Simulation summary

Compound & Symmetry & Case & Method & Remark & Result \\
\hline
monoclinic hafnium oxide & #14 & hafnium-site calcium neighboring hafnium-site calcium (Ca$_{Hf}$–Ca$_{Hf}$) & PBE0 & the host may rearrange around Ca_Hf–Ca_Hf(0); the host may rearrange around Ca_Hf–Ca_Hf(-1) & transition level above valence band (0/-1) 1.17 eV \\
Au$_2$Ti & #139 & neutral gold vacancy defect (Vac$_{Au}$), Au-rich & r2SCAN & - & defect formation energy 1.50 eV \\
Al$_9$Co$_2$ & #14 & (1 1 1) face, top layer Al, then Al and 2 Al & r2SCAN & - & work function 4.09 eV \\
tetragonal barium peroxide & - & oxygen-site nitrogen (N$_{O}$), in equilibrium with the phases into which the crystal would decompose & r2SCAN with HSE06 band edges & - & formation energy with Fermi level in mid gap 2.20 eV \\